First-principles data

We ran PET-MAD-S 1.6 (machine-learned potential) on Al3NP2 (P-4m2) (uniaxial ε_[001] = +3%, ε⊥ = 0) and found that its elastic strain energy is 7.320 meV per atom and its uniaxial stress (tension positive) is 4.702 GPa.